First-principles data

| formula | space group | method | result |
|---|---|---|---|
| AsGe4Li2Sb5 | Cm, #8 | r2SCAN+SOC | volume 28 Å³ per atom |
| Pt3Si2Zr | P6/mmm, #191 | DFT-HSE06 | calculated band gap 0.0 eV |